Simulation summary

TaCl₅ (space group C2/m, No. 12) by HSE06+D3 => theoretical band-gap energy 3.96 eV
EuMg₂Sb₂ (space group P3̄m1, No. 164), on the r2SCAN+rVV10 structure by HSE06 => theoretical band-gap energy 1.04 eV
chalcopyrite LiGaTe2 (space group I-42d) by HSE06, corrected for spin-orbit coupling => theoretical band-gap energy 2.22 eV [measured: band gap = 2.31 eV (chalcopyrite)]
Si2ON2 (space group Cmc21) by B3LYP => theoretical band-gap energy 6.82 eV
orthorhombic ZnSiN₂ by r2SCANh => theoretical band-gap energy 4.72 eV
CsCeCdSe3 (space group Cmcm) by vdW-DF-cx => theoretical band-gap energy 0.11 eV [measured: band gap = 2.4 eV (orthorhombic)]
Ba₃MgSb₂O₉ (space group P6₃/mmc, No. 194) by r2SCAN0 => theoretical band-gap energy 6.37 eV
Ba₂HgS₅ (space group Pnma, No. 62), on the r2SCAN+rVV10 structure by G0W0@PBE => theoretical band-gap energy 3.02 eV